Computed values

formula  space group  system  theory  remark  result
NbPtS3Se  P3m1  -  r2SCAN+SOC  -  computed band-gap energy 0.0 eV
InGa3P3As  R3m  -  OFR2  -  computed direct band gap 0.528 eV
Ba2NH (barium nitride hydride)  P-3m1  -  r2SCAN meta-GGA  -  lowest zone-center optical phonon frequency (negative if imaginary) 75.75 cm⁻¹
Al4AsSb3  Amm2  at 3 GPa  r2SCAN meta-GGA  without LO-TO splitting  maximum zone-center phonon frequency (no LO-TO splitting) 371 cm⁻¹
Cd3ZnSeTe3  R3m  -  r2SCAN meta-GGA  -  effective mass of electrons 0.10 m_e
Ti2NbC2Si  P6_3mc  -  r2SCAN meta-GGA  -  D_calc 5.431 g/cm^3; mean NN distance 2.232 angstrom; unit-cell parameter a 3.086 angstrom; unit-cell parameter c 17.85 angstrom; mean Nb-site bond distance (CN = 3) 2.172 angstrom
MgLa2GeO6  C2/m  -  GGA-PBEsol  -  computed direct band gap 4.107 eV
MgCd5S3Se3  P3m1  -  HSE06 hybrid DFT  -  cell volume per atom 27 Å3/atom
PdB  I4/mmm  -  GGA-PBEsol  -  cell volume per atom 13 Å3/atom
Hg3BeSe2Te2  R3m  -  HSE12  -  cell volume per atom 29 Å3/atom
MgLaAu2Zn2  P-3m1  -  SevenNet-0 (machine-learned potential)  -  modulus of rigidity (Hill average) 14.80 GPa; E_VRH 41.48 GPa; C11 114.3 GPa; C12 79.88 GPa; C13 48.63 GPa; C33 78.07 GPa
Zr3Ru2NiGa3  P-62m  -  HSE06 hybrid DFT  -  heat of formation -0.7 eV atom⁻¹
cubic CsHgCl3  -  -  HSE06 hybrid DFT  doubtful  computed direct band gap 1.879 eV
CaScTiPt2  I-4m2  -  PET-OMAD-S (machine-learned potential)  -  heat of formation -0.8 eV atom⁻¹
Ba2MgZnAl  Cm  -  DFT-LDA  doubtful: it includes the strain energy of another functional's geometry  energy of mixing ΔE_mix (reference states: Ba2Zn2Al and Ba2Mg2Al, both in space group Immm) 10.35 meV per atom
Ga5PSb4  R3m  -  GGA-PBEsol  -  C33 114.3 GPa; C44 29.58 GPa; Voigt-Reuss-Hill Poisson ratio ν_VRH 0.257; calculated Vickers hardness (empirical relation) 4.891 GPa; speed of sound (longitudinal, polycrystalline) 4.292 km s⁻¹; transverse elastic wave velocity in the polycrystal 2.456 km s⁻¹